Crystal, Case, Functional, Remark, Transition level above valence band of amorphous La2O3 (+2/+1) [eV], Transition level below conduction band of amorphous La2O3 (+2/+1) [eV], Transition level above valence band of amorphous SiO2 (+2/+1) [eV], Transition level below conduction band of amorphous SiO2 (+2/+1) [eV]
an O vacancy near the interface of amorphous La2O3 on amorphous SiO2, "2.2 Å into the amorphous La2O3 from interface 2, at a site bonded to 4 La", HSE06, one site in one model; the glass itself may hold the carrier; a nearby site is lower; a lower state of another sort isn't counted; not converged with the cell's size; a lower structure may be missing; this method missed its lab check, 3.80, 0.92, 5.93, 1.55